Computed values

| compound | system | theory | remark | result |
|---|---|---|---|---|
| the reaction HfH(NH2)CpCl* → Hf(NH2)CpCl* + H* on Hf/N-terminated HfN(100) | - | r2SCAN+rVV10//rev-vdW-DF2 | this method puts whole depositions too far uphill | energy of reaction with all species adsorbed separately 0.73 eV |
| surface reaction CHCHCCHO_ads → CHCHCCO_ads + H_ads on single-crystal Rh(100) | - | rev-vdW-DF2 | not checked against measurements | energy of reaction with all species adsorbed separately 0.18 eV |
| otherwise H-covered 3C-SiC(001)-2×1 | reaction PH2* → PH* + H* (decomposition of an adsorbed fragment; the group's H moves to a surface Si atom that is bonded to its site) at the two atoms of one dimer (Si-PH2 and bare Si), 1.52 nm² cell | HSE06-D3(BJ)//r2SCAN+rVV10 | not checked against measurements; the reference surface relaxed to a lower form | ΔrE -0.34 eV |
| amorphous ZnSnO3 | reaction Zn-O + H2O → Zn-OH + H-O of one molecule with one Zn-O bond, at one 2.06 Å bond picked as typical, with the attacked Zn bonded to 5 O, and the leaving O to 2 Sn and 2 Zn at angles of 104°, 109° and 110° to the bond | r2SCAN+rVV10 | this method missed its lab check on reaction energies; a learned potential made the glass; other bonds change too; the search is unsure in glasses with a metal; the energy may include a settling of the glass | reaction energy relative to the gas-phase molecule and the pristine glass (negative = exothermic) 0.92 eV |